Calculated properties

When an F atom (in ClF2; bonded to Cl, and to Zn of the surface) of reacted ClF3 (split into ClF2 (on O and Zn) and F (on Zn)) on pristine (10-10)-oriented slab of wurtzite-phase ZnO (0.75 nm⁻² coverage) is calculated with PBEsol ΔSCF on r2SCAN+rVV10 geometries (remark: not checked against measurements; other products may be lower; less sure, as electrons probably drifted into a level that the hole pulls down), the F 1s chemical shift referenced to gas-phase ClF3, mean of 3 F bonded to Cl is -3.38 eV.
When the complex formed by barium at the hafnium position and niobium at the hafnium position in monoclinic hafnium(IV) oxide (charge 0, spin 1/2, about C1 symmetry, nucleus: Hf with 7 O at 2.03 to 2.22 Å, 2.17 Å from the atom with the most spin) is calculated with PBEsol on HSE06 geometries (remark: this charge is never the stable one; the isotropic part lacks core polarization), the ¹⁷⁷Hf Fermi contact hyperfine interaction is -8.59 MHz and the ¹⁷⁷Hf dipolar HFC A_dip (A∥ = A_iso + 2A_dip) is -0.43 MHz.
When the reaction Al(CH3)* → Al* + CH3* on Rh(100) is calculated with r2SCAN+rVV10//rev-vdW-DF2 (remark: the same calculation in rev-vdW-DF2 missed its lab check), the Ea from the adsorbed reactant is 0.61 eV.
When wurtzite AlN with Ca on 16.7% of the cation sites and Zr on 16.7% of the cation sites ((0001) film at -1% biaxial strain, one quasi-random Al32Ca8Zr8N48 cell, lowest unconstrained path found for polarization reversal in 48 formula units) is calculated with PBEsol (remark: not checked against measurements), the ΔEsw (switching barrier) is 29.4 meV per formula unit.
When the band of the torsion of OH bonded to Si (one mode per cell) at the reacting site before the step Si-O-H* + HfCl4 → Si-O-HfCl3* + HCl (earlier: SiCl4 binds at O-H and loses Cl as HCl, then H2O replaces the grafted group's Cl with OH, releasing HCl (three times)) on α-cristobalite SiO2(101) surface with 4.9 single silanol groups per nm² (supercell cross-section 1.6 nm²) is calculated with r2SCAN+rVV10 (remark: not checked against measurements; less sure, as it couples to atoms that were held), the IR band intensity per simulation cell (electric field along the surface normal) is 0.4 km/mol.
When the metal atom (of those within 4 Å) whose 1s level changes most at an O vacancy (charge +2) in In-Ga-Zn oxide (amorphous, 4:2:3 metal atomic ratio) is calculated with LAK on r2SCAN geometries (remark: such values missed their lab check, which had only other elements; a learned potential made the glass; some sites include a lasting rearrangement of the glass), the ¹¹⁵In NMR quadrupolar coupling magnitude abs(C_Q), averaged over 11 In sites is 240 MHz, the ¹¹⁵In quadrupole coupling e²qQ/h (C_Q), smallest magnitude among 11 sites occupied by In is 164 MHz, the maximum magnitude of the ¹¹⁵In quadrupolar coupling constant C_Q over 11 In sites is 358 MHz, the site-to-site variation in the absolute ¹¹⁵In quadrupole coupling constant C_Q (1σ, 11 indium sites) is 57 MHz, the mean absolute nuclear quadrupole coupling constant C_Q of indium-115 across the 4 sites with 4 bonded oxygen neighbours is 220 MHz and the mean absolute nuclear quadrupole coupling constant C_Q of indium-115 across the 7 sites with 5 bonded oxygen neighbours is 251 MHz.
When a periodically ordered alloy containing 1 Bi_Ge per 16 Ge lattice sites in germanium (Ge) in Fd-3m, No. 227 (cell formula Ge15Bi, SG F-43m, charge 0, tensile axis [111], other σij = 0) is calculated with r2SCAN (remark: the structure may change to another form before the highest stress), the true tensile stress σ at ε = 12.5% is 9.64 GPa, the true tensile stress σ at ε = 15% is 11.0 GPa, the true tensile stress σ at ε = 17.5% is 11.2 GPa, the true tensile stress σ at ε = 18.8% is 11.2 GPa and the true tensile stress σ at ε = 20% is 10.2 GPa.
We ran r2SCAN on an H atom (neighbours In at 1.81 Å (which has 5 O); nearest O at 2.69 and 2.72 Å) at an O vacancy with one H 2.1 Å away (charge -1; as H on metal; the missing O was bonded to 3 In; the metals nearest to the vacant site are In at 1.8 Å, In at 2.1 Å, In at 2.5 Å, In at 3.7 Å and In at 3.7 Å) in amorphous In-Ga-Zn oxide (In:Ga:Zn = 3:1:2) (remark: such values missed their lab check, which had only other elements; a learned potential made the glass; the structure isn't a minimum in HSE06; it may ionize in a larger cell; metals trap two of the electrons, and in HSE06 such forms are almost never as stable as charge +1) and found that its electric quadrupole coupling constant C_Q of the ²H nucleus is 0.043 MHz and its EFG asymmetry parameter η is 0.24.
We ran LAK on r2SCAN geometries on an O atom (bonded to 2 In and 1 Ga; 1.82 Å from the defect) at interstitial H (charge +1; as a hydroxyl; nearest metals Zn at 2.4 Å, Zn at 2.4 Å, In at 2.7 Å, In at 2.9 Å and Ga at 3.0 Å) in In-Ga-Zn oxide (amorphous, 3:1:1 metal atomic ratio) (remark: such values missed their lab check; a learned potential made the glass) and found that its ¹⁷O NMR quadrupolar coupling parameter C_Q is 3.39 MHz.
We ran DD-RSH-CAM on strontium at the molybdenum position in 2H-molybdenum(IV) selenide in P6_3/mmc, No. 194 (remark: a further charge may be stable) and found that its most positive thermodynamically stable charge state is 0.00 e.
We ran G0W0@ωB97X-D3(BJ)//ωB97X-D3(BJ) on gaseous CF3 (name: trifluoromethyl radical) (remark: not checked against measurements) and found that its binding energy of occupied level 1 counted down from the HOMO, degenerate levels counted once is 11.3 eV, its binding energy of occupied level 2 counted down from the HOMO, degenerate levels counted once is 16.2 eV, its binding energy of occupied level 3 counted down from the HOMO, degenerate levels counted once is 16.8 eV, its binding energy of occupied level 4 counted down from the HOMO, degenerate levels counted once is 17.7 eV, its binding energy of occupied level 5 counted down from the HOMO, degenerate levels counted once is 19.2 eV and its binding energy of occupied level 6 counted down from the HOMO, degenerate levels counted once is 20.3 eV.
When C on Al's site next to Si on Al's site in α-Al2O3 in R-3c (charge +1, spin 1/2, about C3 symmetry, nucleus: Al with 6 O at 1.84 to 1.97 Å, 2.84 Å from the atom with the most spin, mean of 3 alike) is calculated with PBEsol on HSE06 geometries (remark: the isotropic part lacks core polarization), the isotropic hyperfine parameter a for ²⁷Al is 3.01 MHz and the ²⁷Al dipolar hyperfine coupling b (A∥ = a_iso + 2b) is 0.96 MHz.
We ran ωB97X-D3(BJ) on the gas-phase oxidative addition Mo(EtCp)2 + CH4 → MoH(EtCp)2(CH3) and found that its C···H separation in the product after cleavage of this bond is 2.39 angstrom, its Mayer's bond order for the ruptured carbon-hydrogen bond in the reaction product is 0.00, its newly formed Mo–C bond distance in the product is 2.23 angstrom, its Mayer bond order of the product's new molybdenum–carbon bond is 0.97, its newly formed Mo–H bond distance in the product is 1.66 angstrom and its Mayer bond order of the product's new molybdenum–hydrogen bond is 0.82.
When Zr(NMe2)4 adsorbed on β-Si3N4(0001) with 6.0 OH and 6.0 NH per nm² (coverage 0.67 per nm², intact) is calculated with HSE06-D3//r2SCAN+rVV10 (remark: not checked against measurements; the surface is metastable, as it has a lower form; at best metastable, as a reacted form is lower in r2SCAN+rVV10), the adsorption energy, negative when adsorption is favourable is -1.09 eV.
We ran r2SCAN on vacancy-mediated migration of gallium in aluminium (Al) in Fm-3m, No. 225 (occupying the Al lattice site, associated with a missing Al atom) (remark: not checked against measurements) and found that its 3D migration barrier is 0.78 eV, its highest saddle-point energy for solute jumps, relative to the most stable solute–vacancy pair is 0.45 eV and its solute–vacancy binding energy (positive = attractive) is 0.10 eV.
When an O atom (bonded to 1 In, 1 Ga and 1 Zn; 3.25 Å from the defect) at interstitial H (charge -1; as a hydroxyl; nearest metals Ga at 2.3 Å, Zn at 2.4 Å, In at 3.0 Å, Ga at 3.1 Å and In at 3.1 Å) in In-Ga-Zn oxide (amorphous, 1:1:2 metal atomic ratio) is calculated with HSE06 on r2SCAN geometries (remark: such values missed their lab check; a learned potential made the glass; it may ionize in a larger cell; metals trap two of the electrons, and in HSE06 such forms are almost never as stable as charge +1), the ¹⁷O NMR quadrupolar coupling parameter C_Q is 4.40 MHz.
We ran r2SCAN ΔSCF on HSE06 geometries on an O atom (bonded to 1 Ga at 1.94 Å, 2 In at 2.20 to 2.24 Å and 1 Hf at 2.37 Å; 4.3 Å from the defect's centre; 1.1 Å into the amorphous In3GaZn2O8 from the interface) at an O vacancy (charge +2; 0.5 Å into the amorphous In3GaZn2O8 from the interface) in a stack of amorphous HfO2 on an amorphous In3GaZn2O8 substrate (remark: atoms' shifts narrowly missed their lab check; one small model of the interface; includes a wider rearrangement of the stack) and found that its ΔEB(O 1s) relative to the same atom in the defect-free system is 0.67 eV.
When the aqueous half-reaction [As(C6H4O2)(OH)4]⁻ + 2 e⁻ ⇌ [AsO2(C6H4O2)]³⁻ + 2 H2O (ligand, in any protonation state: catecholate) is calculated with LC-ωPBE-D3(BJ)/SMD//B3LYP-D4 with no outer waters and a literature proton hydration energy (remark: the same calculation in ωB97M-V/SMD missed its lab check; the method's mean absolute error on like measurements is 0.44 V), the standard half-cell reduction potential versus SHE is -1.02 V.
We ran B3LYP-D4/C-PCM on the first intermediate in the aqueous cleavage of the Si-O bond of Si(OH)3-OHf(OH)3 (a cluster model of a silicate of Hf) by H3PO4 (3 further explicit waters, etchant at 1 mol/L, associative path; at this point: adduct) and found that its length of the Si–O bond to the leaving group is 1.613 angstrom.
When the reaction Ni(EtCp)* + O* → Ni(cyclo[C(CHCH3)CHCHCHCH])* + OH* on Ni(111) is calculated with harmonic transition-state theory on RPBE//rev-vdW-DF2 (remark: an adsorbate's ring lies on the surface, and has nearly left its metal; the barrier may be too low, as DFT didn't follow the whole path), the log10 of the reverse reaction rate per site in s⁻¹ at unit coverages and 300 °C is 13.1.
When the reaction As-As + H2 → As-H + H-As of one molecule with one As-As bond in As2Se3 with an amorphous structure (at one 2.54 Å bond picked for a low product, with the attacked As bonded to 2 Se and 1 As, and the leaving As to 2 Se and 1 As at angles of 84° and 114° to the bond) is calculated with transition-state theory on r2SCAN+rVV10 (remark: not checked against measurements; a learned potential made the glass; rough, as the saddle's unstable mode wasn't resolved; a higher saddle may lie on the way; no tunnelling or back reaction), the base-10 logarithm of the ZPE-inclusive rate prefactor in s⁻¹ at 25 °C is 11.9, the log₁₀ k (k in s⁻¹, from the reactant complex, 400 °C) is -1.5, the log10 of the rate in s⁻¹, normalized per bond, at the equilibrium gas loading for 1 bar and 400 °C is -7.2, the base-10 logarithm of the ZPE-inclusive rate prefactor in s⁻¹ at 400 °C is 11.6, the log₁₀ k (k in s⁻¹, from the reactant complex, 900 °C) is 3.9 and the log10 of the rate in s⁻¹, normalized per bond, at the equilibrium gas loading for 1 bar and 900 °C is -1.2.
When the ligand transfer F* + AlCl(CH3)2 → CH3* + AlFCl(CH3), which hands CH3 to the added Ga atom (originally bonded to 6 F) on (01-12) GaF3 with one additional GaF3 unit (2.01 nm^2 surface supercell) is calculated with transition-state theory on rev-vdW-DF2//r2SCAN+rVV10 (remark: r2SCAN+rVV10 missed its lab check on barriers; a higher saddle may lie on the way; a lower path may exist; the barrier may be largely the molecule's release from another site), the log10 k (k in s⁻¹) at 150 °C, starting from the adsorbed state is -6.7, the log10 k (k in s⁻¹) at 250 °C, starting from the adsorbed state is -3.0 and the log10 k (k in s⁻¹) at 350 °C, starting from the adsorbed state is -0.5.
When interstitial Mn in 3R-MoS2 in R3m (with the pure elements as reservoirs) is calculated with rev-vdW-DF2 with HSE06 band edges (remark: a lower state may be missing; not checked against measurements), the formation energy for EF in the middle of the band gap is 1.38 eV and the preferred defect charge q with the electron chemical potential at mid-gap is 1 e.
We ran r2SCAN+rVV10//rev-vdW-DF2 on HCl* → Cl* + H* on mixed Al/Ir-terminated IrAl(110), Cl-precovered at 7.8 per nm² (cell cross-section 1.02 nm^2) (remark: the same calculation in rev-vdW-DF2 missed its lab check on clean surfaces' barriers; the barrier may be too high, as the path starts above the reactants' lowest state; the layer rearranges into a higher form than its reference, and a lower one may exist; the clean surface's value is doubtful) and found that its ΔEa,app (covered − clean), with gas-phase reference states is 0.82 eV.
We ran r2SCAN-D4//ωB97X-D3(BJ) on the gas-phase dissociative ionization e⁻ + La(NEtMe)2(OH) → La(NEtMe)(OH)⁺ + NEtMe + 2 e⁻ (remark: not checked against measurements) and found that its 0 K thermochemical threshold energy is 7.78 eV.
We ran r2SCAN on Al on Ga's site at the Ga core of the 90° Shockley partial in GaAs in F-43m (Burgers vector 1/6⟨112⟩, line along ⟨110⟩, glide plane (111), core structure: glide set, with the double-period reconstruction, one defect per 16.0 Å of line) and found that its dNN(Al), bulk, q = 0 is 2.45 angstrom, its Löwdin atomic charge on Al in the bulk (q = 0) is 0.36 e and its ΔV_rel (bulk, q = 0) is 0.3 Å^3.
When the CH3NHCCH* → CH3NCCH* + H* step on the (101) face of Al/Cu-terminated θ-CuAl2 is calculated with r2SCAN+rVV10//rev-vdW-DF2 (remark: the same calculation in rev-vdW-DF2 missed its lab check; the surface itself rearranges), the Ea from the adsorbed reactant is 1.37 eV and the transition-state energy relative to the gas-phase reactant is -1.52 eV.
When the band of the scissor of NH2 bonded to Al and Hf (one mode per cell) at the reacting site after the step N-H* + N-Hf(NH2)3* → (N)2Hf(NH2)2* + NH3 (earlier: HfCl4 binds at N-H and loses Cl as HCl, then NH3 replaces the grafted group's Cl with NH2, releasing HCl (three times)) on AlN(10-10) with NH2 and H coadsorbed one per site on all first-layer Al and N atoms respectively (supercell cross-section 0.9 nm²) is calculated with r2SCAN+rVV10 (remark: the product may have lower forms), the harm. freq. is 1477 cm-1 and the vibrational wavenumber in the harmonic approximation with hydrogen exchanged for deuterium is 1085 cm-1.
When polar orthorhombic (Pca21) ZrO2 ((101)-oriented film under -3% epitaxial (biaxial) strain, coherent polarization switching through the tetragonal phase) is calculated with HSE06 on r2SCAN+rVV10 geometries, the calculated band gap (at the transition state) is 5.76 eV.
When an O atom (neighbours Zn at 1.92 Å (which has 4 O), Zn at 1.98 Å (4 O), Zn at 2.04 Å (4 O), Zn at 2.14 Å (4 O); 2.38 Å from the defect) at an O vacancy holding two H (charge 0; as two H on metals; the missing O was bonded to 4 Zn; nearest metals Zn at 1.7 Å, Zn at 2.0 Å, Zn at 2.5 Å, Zn at 3.1 Å and Zn at 3.4 Å) in amorphous indium zinc oxide with an atomic In:Zn ratio of 1:3 is calculated with r2SCAN (remark: not checked against measurements; a learned potential made the glass; includes a lasting rearrangement of the glass; with the core hole its sign may differ), the O 1s binding energy shift in the initial-state approximation, relative to the O mean in the pristine film is -0.22 eV and the O 1s binding energy shift in the initial-state approximation, relative to the same atom without the defect is -0.51 eV.
When the reaction Ga-O + NH3 → Ga-NH2 + H-O of one molecule with one Ga-O bond in amorphous Ga2O3 (at one 1.78 Å bond picked for a low transition state, with the attacked Ga bonded to 4 O, and the leaving O to 2 Ga at an angle of 140° to the bond) is calculated with r2SCAN+rVV10 (remark: this method missed its lab check on reaction energies; a learned potential made the glass; other bonds change too; the search is unsure in glasses with a metal; the attacked bond doesn't fully break), the E(product) − E(empty glass) − E(free molecule) is -0.63 eV.
We ran ωB97M-V/SMD//B3LYP-D4 on the aqueous oxidation of the Si-Ge bond of SiH(GeH3)2-GeH3 (a cluster model of SiGe) by H2O2 with NH3 (3 further explicit waters, etchant at 1 mol/L, its parts already together, multistep oxidation) (remark: this method missed its lab check) and found that its ΔG(separated reactants → reactant complex) at 25 °C is 27.4 kJ/mol, its ΔG‡(TS1) vs. separated reactants (Si–O formation, 25 °C) is 63.4 kJ/mol, its ΔG(INT) vs. separated reactants (adduct, 25 °C) is 54.5 kJ/mol, its relative Gibbs energy of TS2 at 25 °C (forming Ge–O, breaking Si–Ge and O–O, separated reactants = 0) is 83.8 kJ/mol and its Gibbs free energy of the product complex relative to the separated reactants at 25 °C is -379.0 kJ/mol.